{"compound": "zirconium(IV) iodide", "space_group": "No. 13", "method": "GLLB-SC", "hole mass (harmonic mean over directions) [m_e]": 0.714}
{"compound": "In2SeS", "space_group": "No. 186", "method": "GW (G₀W₀@PBE)", "calculated smallest direct gap [eV]": 1.207}